Task: estimate the GGA-PBEsol result for the (010) surface of MoSi₈W₃ (Immm, #71) (thickness t = 11.8 Å) (remark: doubtful: it includes the strain energy of another functional's geometry).
Answer: E_surf 2.73 J/m²

Task: estimate the GGA-PBE result for the (11-20) surface of cesium oxide (R-3m, #166) (thickness t = 4.3 Å).
Answer: E_surf 0.08 J/m²

Q: What does PET-OMAD-S (machine-learned potential) give for the (010) surface of PdSeS (P21/c) (11.5 Å film)?
A: The E_surf is 0.64 J/m².

Task: estimate the PET-MAD-S 1.6 (machine-learned potential) result for the (10-10) surface of Co2NiSi6 (P-3m1) (13.0 Å film).
Answer: E_surf 1.98 J/m²

Task: estimate the SevenNet-0 (machine-learned potential) result for the (100) surface of GaAlWO6 (P-421m) (6.9 Å film).
Answer: E_surf 1.04 J/m²

Q: What does PET-OMat-S (machine-learned potential) give for the (010) surface of C₃MoNbW (Amm2, #38) (thickness t = 7.4 Å)?
A: The E_surf is 3.14 J/m².

Q: What does GGA-PBEsol give for the (001) surface of alpha-PbF2 (Pnma) (11.5 Å film)?
A: The E_surf is 0.20 J/m².

Q: What does WC give for the (11-20) surface of silver (R-3m, #166) (thickness t = 7.2 Å) (remark: doubtful: it includes the strain energy of another functional's geometry)?
A: The E_surf is 1.12 J/m².
Experimentally, Ag (Fm-3m) has a mean surface energy of 1.13 J/m² (solid-vapor).

Q: What does GGA-PBEsol give for the (110) surface of C₂TaV (P4/mmm, #123) (thickness t = 8.7 Å) (remark: doubtful: it includes the strain energy of another functional's geometry)?
A: The E_surf is 1.63 J/m².

Q: What does SevenNet-l3i5 (machine-learned potential) give for the (001) surface of AuCuIn (Cmcm, #63) (thickness t = 6.8 Å)?
A: The E_surf is 0.76 J/m².

Q: What does vdW-DF-cx give for the (10-10) surface of Au₂CuSn₃ (P-3m1, #164) (thickness t = 3.7 Å) (remark: doubtful: it includes the strain energy of another functional's geometry)?
A: The E_surf is 0.93 J/m².

Task: estimate the DFT-LDA result for the (010) surface of HZO (Pc, #7) (thickness t = 10.1 Å).
Answer: E_surf 2.23 J/m²

Q: What does PBE+D3(BJ) give for the (100) surface of MgS₄Zn₃ (Pmn2₁, #31) (thickness t = 9.6 Å) (remark: doubtful: it includes the strain energy of another functional's geometry)?
A: The E_surf is 0.74 J/m².

Task: estimate the PET-MAD-S 1.6 (machine-learned potential) result for the (11-20) surface of Pb₂Se₃Sn (P-3m1, #164) (thickness t = 8.5 Å).
Answer: E_surf 0.25 J/m²

Task: estimate the AM05 result for the (001) surface of C49 zirconium disilicide (thickness t = 3.7 Å) (remark: doubtful: it includes the strain energy of another functional's geometry).
Answer: E_surf 1.82 J/m²

Task: estimate the SevenNet-0 (machine-learned potential) result for the (100) surface of BaO₆SrZr₂ (I-42m, #121) (thickness t = 11.6 Å).
Answer: E_surf 1.01 J/m²

Task: estimate the GGA-PBE result for the (010) surface of GeSeSnTe (Cm, #8) (thickness t = 8.4 Å) (remark: doubtful: it includes the strain energy of another functional's geometry).
Answer: E_surf 0.13 J/m²

Q: What does r²SCAN give for the (110) surface of B₂CoFe₃ (Fmm2, #42) (thickness t = 7.2 Å) (remark: doubtful: it includes the strain energy of another functional's geometry)?
A: The E_surf is 2.63 J/m².

Task: estimate the MACE-MPA-0 (machine-learned potential) result for the (110) surface of CdO₂Zn (P4/mmm, #123) (thickness t = 6.9 Å).
Answer: E_surf 0.40 J/m²

Q: What does PET-OMAD-S (machine-learned potential) give for the (100) surface of B₂InP₃ (Imm2, #44) (thickness t = 3.4 Å)?
A: The E_surf is 0.87 J/m².

Task: estimate the PET-MAD-S 1.6 (machine-learned potential) result for the (11-20) surface of Cu₄NaSb₂ (R-3m, #166) (thickness t = 10.7 Å).
Answer: E_surf 0.68 J/m²

Task: estimate the GGA-PBEsol result for the (010) surface of GeO₄Ti (Cmmm, #65) (thickness t = 12.9 Å).
Answer: E_surf 0.92 J/m²

Task: estimate the PET-OMat-S (machine-learned potential) result for the (11-20) surface of MoRu (P-6m2, #187) (thickness t = 12.3 Å).
Answer: E_surf 2.57 J/m²

Q: What does PET-OMAD-S (machine-learned potential) give for the (110) surface of CuOsZr₂ (P4/mmm, #123) (thickness t = 9.2 Å)?
A: The E_surf is 1.66 J/m².